We ran DFT-HSE06 on Si2CGe [Pmm2, #25] (-0.75% uniaxial strain along [010]) and found that its energy relative to the unstrained cell is 0.581 meV/atom and its uniaxial stress, positive in tension is -1.685 GPa.
We ran DFT-PBEsol on BeMgCd2TeSe3 [Cm, #8] and found that its longitudinal speed of sound in a polycrystal is 3.953 km/s, its transverse speed of sound in a polycrystal is 1.969 km/s and its elastic Debye temperature is 222.5 K.
We ran r2SCAN+rVV10 on In5GaP4Sb2 [C222, #21] and found that its computed band gap is 0.4 eV.
When HfPbO4 [I41/a, #88] is calculated with DFT-r2SCAN, the highest zone-centre vibration of the computed cell is 675.2 cm⁻¹.
When CoCuGa2 [I-4m2, #119] is calculated with SCAN+rVV10, the volume is 12 Å³ per atom.
When Cs4Na2PAs [P-6m2, #187] is calculated with DFT-r2SCAN, the computed smallest direct gap is 0.770 eV.
When Au2CuAl [P4/mmm, #123] is calculated with PET-OMAD-S (machine-learned potential), the lowest optical phonon at the zone centre (negative if imaginary) is 49.77 cm⁻¹.
We ran SOGGA11 on InBiO4 [P2/c, #13] (+3% biaxial strain in the (001) plane) (remark: without LO-TO splitting) and found that its top optical phonon is 598 cm⁻¹.